[r2SCAN+rVV10] Ca3MgTe4 in Cmmm: C11 = 80.0 GPa, C12 = 18.9 GPa, C13 = 33.0 GPa, C22 = 92.1 GPa, C23 = 20.0 GPa, C33 = 78.3 GPa
[DFT-r2SCAN] CuPtS2 in Pmna: C44 = 58.4 GPa, C55 = 14.6 GPa, C66 = 11.4 GPa
[r2SCAN+rVV10] C28H22N2Nd2O18 in P-1: C11 = 54.1 GPa, C12 = 25.9 GPa, C13 = 22.9 GPa, C22 = 41.7 GPa, C23 = 21.2 GPa, C33 = 70.6 GPa
[r2SCAN+U] Y2FeRuO7 in Imma: C44 = 85.4 GPa, C55 = 100 GPa, C66 = 101 GPa